Relaxed structures from a DFT study of a free-standing 3.08 nm thick (111) film of Rh (Fm-3m); 14 atomic layers, with 8 O atoms/nm² adsorbed in an ordered layer on the top face

They can include metastable forms, forms that only their symmetry keeps from distorting, and reference structures, such as a clean host or a free molecule. Many lattices were held, and may come from another functional.

A film (1 O and 28 Rh atoms), relaxed in PBEsol:
29
Lattice="4.0353 2.3298 0 -1.3451 2.3298 0 0 0 43.6" pbc="T T F"
Rh 1.334 0.785 7.745
Rh 2.679 3.114 7.745
Rh 1.337 2.34 9.876
Rh 4.027 2.339 9.876
Rh -0.011 1.561 12.033
Rh 2.679 1.561 12.034
Rh 1.333 0.783 14.219
Rh 2.678 3.113 14.218
Rh 1.326 2.333 16.393
Rh 4.016 2.333 16.392
Rh -0.026 1.552 18.567
Rh 2.664 1.552 18.568
Rh 1.31 0.77 20.741
Rh 2.655 3.1 20.74
Rh 1.294 2.314 22.915
Rh 3.983 2.313 22.916
Rh -0.069 1.527 25.094
Rh 2.622 1.527 25.091
Rh 1.264 0.743 27.264
Rh 2.607 3.071 27.269
Rh 1.251 2.289 29.441
Rh 3.94 2.288 29.444
Rh -0.106 1.505 31.613
Rh 2.586 1.506 31.634
Rh 1.235 0.726 33.747
Rh 2.578 3.055 33.817
Rh 3.939 2.287 35.961
Rh 1.309 2.322 36.053
O 1.203 0.708 37.192

A film (1 O and 28 Rh atoms), relaxed in PBEsol:
29
Lattice="4.0353 2.3298 0 -1.3451 2.3298 0 0 0 43.6" pbc="T T F"
Rh 1.342 0.788 7.736
Rh 2.688 3.118 7.737
Rh 0.001 0.013 9.868
Rh 1.347 2.343 9.867
Rh 0.002 1.566 12.024
Rh 2.692 1.565 12.026
Rh 1.352 0.79 14.21
Rh 2.697 3.12 14.211
Rh 0.01 0.012 16.385
Rh 1.356 2.343 16.386
Rh 0.017 1.565 18.561
Rh 2.706 1.565 18.562
Rh 0.023 3.118 20.736
Rh 2.713 3.118 20.735
Rh -1.317 2.341 22.909
Rh 1.374 2.341 22.911
Rh 0.036 1.564 25.086
Rh 1.381 3.894 25.087
Rh 0.04 3.116 27.263
Rh 2.727 3.114 27.261
Rh -1.302 2.339 29.436
Rh 1.39 2.34 29.436
Rh 0.054 1.566 31.614
Rh 1.397 3.895 31.614
Rh 0.055 3.118 33.745
Rh 2.739 3.115 33.802
Rh 1.375 2.324 35.96
Rh 2.672 4.627 36.032
O 0.066 1.57 37.194

A film (1 O and 28 Rh atoms), relaxed in r2SCAN:
29
Lattice="4.0353 2.3298 0 -1.3451 2.3298 0 0 0 43.6" pbc="T T F"
Rh 1.343 0.79 7.569
Rh 2.688 3.12 7.568
Rh -0.003 0.014 9.722
Rh 1.342 2.343 9.723
Rh -0.003 1.566 11.901
Rh 2.687 1.566 11.9
Rh 1.342 0.79 14.11
Rh 2.687 3.12 14.109
Rh -0.003 0.013 16.308
Rh 1.341 2.342 16.307
Rh -0.005 1.565 18.506
Rh 2.686 1.566 18.503
Rh 1.341 0.789 20.702
Rh 2.686 3.119 20.702
Rh -0.003 0.014 22.899
Rh 1.342 2.343 22.897
Rh -0.005 1.565 25.096
Rh 2.685 1.565 25.096
Rh 1.336 0.787 27.293
Rh 2.685 3.118 27.295
Rh -0.004 0.013 29.489
Rh 1.339 2.341 29.49
Rh 0.002 1.569 31.691
Rh 2.694 1.571 31.689
Rh 2.686 3.119 33.842
Rh 1.337 0.787 33.906
Rh 4.002 2.326 36.088
Rh 1.257 2.294 36.165
O 2.69 1.568 37.327

A film (1 O and 28 Rh atoms), relaxed in r2SCAN:
29
Lattice="4.0353 2.3298 0 -1.3451 2.3298 0 0 0 43.6" pbc="T T F"
Rh 1.339 0.789 7.572
Rh 2.685 3.119 7.572
Rh -0.006 0.012 9.726
Rh 1.34 2.342 9.726
Rh -0.005 1.565 11.904
Rh 2.685 1.565 11.905
Rh 1.339 0.788 14.112
Rh 2.684 3.118 14.112
Rh 1.337 2.341 16.311
Rh 4.027 2.341 16.31
Rh -0.009 1.563 18.506
Rh 2.681 1.563 18.506
Rh 1.337 0.787 20.703
Rh 2.682 3.117 20.702
Rh 1.336 2.34 22.898
Rh 4.025 2.339 22.899
Rh -0.014 1.56 25.096
Rh 2.676 1.56 25.095
Rh 1.336 0.786 27.287
Rh 2.678 3.115 27.295
Rh 1.336 2.34 29.486
Rh 4.026 2.34 29.491
Rh -0.021 1.557 31.676
Rh 2.672 1.558 31.702
Rh 1.324 0.78 33.831
Rh 2.665 3.107 33.906
Rh 0.013 0.023 36.068
Rh 1.417 2.387 36.177
O 1.31 0.772 37.318
